w-Al0.75Sc0.25N:(Be,O) with Be substituting 8.33% of cations and O substituting 8.33% of anions, stress-free, one quasi-random Al32Sc12Be4N44O4 cell
functional: r2SCAN meta-GGA
static permittivity perpendicular to c (at fixed strain): 8.96
static permittivity along c (at fixed strain): 12.00

wurtzite GaN with 16.7% Gd on the cation sublattice, (0001) film at -1% biaxial strain, one quasi-random Ga40Gd8N48 cell
functional: DFT-LDA
remark: not checked against measurements
static permittivity perpendicular to c (at fixed strain): 10.89
static permittivity along c (at fixed strain): 12.56